First-principles data

At the DFT (LDA) level, Sb_Te in ordered MoS₁.₅Te₀.₅ (space group P6̄m2, hexagonal) (substitution level 1/6) (remark: doubtful: it includes the strain energy of another functional's geometry) shows an energy of substitution of 0.54 eV.